According to mBEEF, SrH2CdO2Cl2 (No. 156) has a formation energy of -1.78 eV per atom.